Computed values

hafnium metal in #194, slip by 1/3[2-1-10] on the (0001) plane / PBEsol on r2SCAN geometries (remark: not checked against measurements) / unstable stacking energy, atoms relaxed only perpendicular to the fault plane 596 mJ/m²